Task: estimate the r2SCAN+rVV10 result for K3Ag2CeCl9 in P-3m1.
Answer: electron effective mass m_n* (density of states) 30 m0, conduction-band effective DOS at 300 K 4.2e+21 cm⁻³, gap to the next-higher conduction band 0.22 eV, hole eff. mass 5.5 m0, m*_DOS,h 8.8 m0 and N_V (300 K) 6.5e+20 cm⁻³

Task: estimate the r2SCAN result for Ag1 Cd1 Mg1 Y1 in #216.
Answer: L* 66, a* 15, b* (CIELAB color) -9 and chroma (C*_ab) 17